Calculated properties

Calculations on Mg2NiCd [Fm-3m] with r2SCAN yield a V/N of 16.9 Å3/atom.

Calculations on K2NiF4-type distrontium stannate [I4/mmm, #139] (1.5 GPa) with PET-MAD-S 1.6 (machine-learned potential) yield a V/N of 14.7 Å3/atom.

With PET-OMat-S (machine-learned potential), we obtain for Ni2PSb2Cl [P2_1, #4] a V/N of 18.3 Å3/atom.

With PET-OMAD-S (machine-learned potential), we obtain for Pb2CdSSe2 [I4mm] a V/N of 25.5 Å3/atom.

With r2SCAN, we obtain for TiMo6 [Fmmm, #69] a V/N of 15.7 Å3/atom.

With r2SCAN+D3(BJ), we obtain for Hf4SnS10 [C2/m] a V/N of 22.4 Å3/atom.

Calculations on TaRuCuPt [Pmmm, #47] with BEEF-vdW yield a V/N of 14.9 Å3/atom.

Calculations on TiMo3N4 [P2/m, #10] (+1.5% equibiaxial strain in (001)) with r2SCAN yield a V/N of 10.1 Å3/atom.